non-crystalline Ga-Zn oxide of metal composition Ga:Zn = 1:1, H atom (of a hydroxyl; nearest O at 0.983 and 1.90 Å; its O has Ga at 1.98 Å (which has 5 O), Zn at 2.08 Å (5 O), Zn at 2.25 Å (5 O)) at interstitial H (charge +1; as a hydroxyl; nearest metals Zn at 2.5 Å, Ga at 2.5 Å, Zn at 2.5 Å, Zn at 2.6 Å and Ga at 2.8 Å) by LAK on r2SCAN geometries (remark: such values missed their lab check, which had only other elements; a learned potential made the glass; includes a lasting rearrangement of the glass) => ²H NMR quadrupolar coupling parameter C_Q 0.240 MHz, EFG asymmetry parameter η 0.03
non-crystalline Ga-Zn oxide of metal composition Ga:Zn = 5:1, H atom (of a hydroxyl; nearest O at 0.994 and 1.62 Å; its O has Ga at 1.87 Å (which has 5 O), Ga at 1.94 Å (5 O)) at interstitial H (charge +1; as a hydroxyl; nearest metals Ga at 2.4 Å, Ga at 2.4 Å, Ga at 2.6 Å, Zn at 2.7 Å and Zn at 3.1 Å) by LAK on r2SCAN geometries (remark: such values missed their lab check, which had only other elements; a learned potential made the glass) => ²H NMR quadrupolar coupling parameter C_Q 0.198 MHz, EFG asymmetry parameter η 0.17